DFT results

Ag2CuMgF6 (P21/c); DFT-HSE06; high-frequency dielectric constant 2.58; index of refraction (n) 1.61; linear birefringence 0.020; normal-incidence reflectivity from ε∞ 0.054; electronic part of the polarisability (αel) 9.99 Å³ per formula unit